Simulation summary

orthorhombic copper germanium selenide in Imm2, cobalt-for-copper substitution, doped with 10% cobalt by HSE06 → net μ_spin per cell 2.527 Bohr magnetons, maximum site-projected spin moment 2.471 Bohr magnetons
NiPtCo4(11-20) surface in P6/mmm, 4.0-Å-thick slab by r²SCAN → surface energy per unit area 2.14 J m⁻²